{"compound": "first-order saddle point on the gas-phase protolysis pathway from SiH2I2 + CH3CH2OH to SiHI2OCH2CH3 + H2", "system": "along the singlet reaction coordinate", "method": "ωB97X-D3(BJ)", "forming H–H bond length [Å]": 1.13, "Mayer bond order for the newly forming hydrogen–hydrogen bond": 0.36}